Simulation summary

Within HISS, Cl interstitial in low-density amorphous InGaZnO4 (4.75 g/cm³) (mean over sites) (remark: a learned potential made the glass; not checked against measurements; a lower hop is often missed; one hop doesn't show how mobile it is) is found to have a minimum hopping barrier E_b of Cl in charge state -1 of 0.87 eV.